Simulation summary

a-InGaZnO4 (cooling rate 270 K/ps), O atom (bonded to 2 In and 2 Ga; 2.67 Å from the defect) at an O vacancy holding two H (charge +2; as one H on metal and a hydroxyl; the missing O was bonded to 2 In and 2 Ga; nearest metals Ga at 1.8 Å, In at 2.0 Å, Ga at 2.4 Å, In at 2.6 Å and In at 3.7 Å)
functional: HSE06 on r²SCAN geometries
remark: such values missed their lab check; a learned potential made the glass
oxygen-17 quadrupolar coupling C_Q: 4.53 MHz

quartz (silicon(IV) oxide) (P3221, trigonal), Sn replacing Si, net magnetization 0 μB (q = 0), 1 μB (q = -1)
functional: HISS
remark: the same atoms are lower as another defect; one vibration describes it poorly; such values missed their lab check
Huang–Rhys factor on the q = 0 potential energy surface, starting from the q = -1 structure: 93
effective harmonic phonon energy of the q = 0 potential energy curve in the 0/-1 configuration coordinate diagram: 22 meV
Huang–Rhys factor on the q = -1 potential energy surface, starting from the q = 0 structure: 55
effective harmonic phonon energy of the q = -1 potential energy curve in the 0/-1 configuration coordinate diagram: 27 meV
emission FWHM at 0 K for hole capture in charge state -1: 0.65 eV